Simulation summary

compound & space group & case & theory & remark & result & lab value \\
\hline
TiZrSi & - & (001) film, approximately 7 Å thick, indexed in the ordered unit cell, with V on the outermost Zr sites & MS-PBEl & doubtful & density of electronic states g(E) within roughly 0.2 eV on either side of the Fermi level 0.701 states/eV per atom; spin polarisation near the Fermi level -13.59 %; highest spin moment of any atom 1.331 μB & - \\
(10$\bar{1}$0) PtSc$_{6}$Se$_{2}$ surface & P$\bar{6}$2m, #189 & 6.5 Å thick film & HSE12s & - & calculated bandgap energy 0.0 eV & - \\
(100) CuLuAs$_{2}$ surface & P4/nmm, #129 & 3.8 Å thick film & mBEEF & doubtful & density of electronic states g(E) within roughly 0.2 eV on either side of the Fermi level 0.129 states/eV per atom & - \\
ZnCa$_{5}$O$_{6}$ & C2/m, #12 & - & DFT-HSE06 & - & lattice constant a 5.772 Å; unit cell dimension b 10.02 Å; cell length c 5.761 Å; mass density 3.822 g/cc; average nearest-neighbor distance ⟨d$_{NN}$⟩ 2.315 Å; β (conventional cell) 109.3 degrees & - \\
(101) cristobalite-type GeO$_{2}$ surface & P4$_{1}$2$_{1}$2, #92 & 8.2 Å thick film & DFT-r2SCAN & - & calculated bandgap energy 4.0 eV & bulk GeO2 (rutile, P42/mnm): band gap = 4.68 eV \\
(11$\bar{2}$0) NbNiP$_{2}$ surface & P6$_{3}$/mmc, #194 & 8.4 Å thick film & HSE12 & - & density of electronic states g(E) within roughly 0.2 eV on either side of the Fermi level 0.241 states/eV per atom & - \\
Ga$_{2}$Mn$_{2}$YC & P4/mmm, #123 & neutral $\mathrm{Y_{i}}$ center, vs. pure elements, 24 atoms/cell & PET-OMat-S (machine-learned potential) & - & defect formation enthalpy ΔH$_{f}$ 7.3 eV & - \\
Co7Ni2Cu & P3m1 & Mn substituting for Co (site 5 of 7), 3.57% Mn & DFT-PBEsol & - & lattice constant a 2.459 Å; cell length c 20.06 Å; ⟨d⟩ from the doped site to its 12 NNs 2.461 Å; volumetric strain based on volume per atom 0.174 % & - \\
MoW$_{2}$TaS$_{8}$ & Cm, #8 & neutral $\mathrm{V_{S}}$ center (site 4 of 8), 24 atoms/cell & r2SCAN+D3(BJ) & - & density of electronic states g(E) within roughly 0.4 eV on either side of the Fermi level 0.177 states/eV per atom & - \\
TiTa5W6 & Immm & - & r2SCAN+SOC & - & volume per atom 17 Å3/atom & - \\
(0001) hcp Sn surface & - & 16.0 Å thick film & DFT-r2SCAN & - & density of electronic states g(E) within roughly 0.2 eV on either side of the Fermi level 0.551 states/eV per atom & - \\
BaSr3S4 & P4/mmm & neutral Sr vacancy (site 2 of 2), 32-atom cell & DFT (LDA) & doubtful: the moment doesn't fit the electron count, so bands are partly filled on this k-mesh & M$_{tot}$ per cell 1.484 μB; highest spin moment of any atom 0.122 μB & - \\